orthorhombic V₂WPd (Cmmm)
functional: r²SCAN
CIELAB lightness: 82
a* value: -1
CIELAB b*: 2
chroma C*: 2

Y2Ni4CuGa3 (P-4m2)
functional: r²SCAN
CIELAB lightness: 80
a* value: 0.00
CIELAB b*: 1
chroma C*: 1

tetragonal LaNiSb₂ (P4/nmm)
functional: r²SCAN
CIELAB lightness: 74
a* value: -6
CIELAB b*: 7
chroma C*: 9

monoclinic Ti₄Rh₃Pd₂ (C2/m)
functional: r²SCAN
CIELAB lightness: 78
a* value: 0.00
CIELAB b*: -1
chroma C*: 1

hexagonal YNiCu (P6̄m2)
functional: r²SCAN
CIELAB lightness: 80
a* value: 4
CIELAB b*: -2
chroma C*: 4

cubic RaNbO₃ (Pm3̄m)
functional: r²SCAN
CIELAB lightness: 43
a* value: 70
CIELAB b*: 30
chroma C*: 76

monoclinic PdPt₂Au₈ (C2/m)
functional: r²SCAN
CIELAB lightness: 81
a* value: 1
CIELAB b*: 4
chroma C*: 4

cubic MgZr₃N (Pm3̄m)
functional: r²SCAN
CIELAB lightness: 76
a* value: -5
CIELAB b*: -1
chroma C*: 5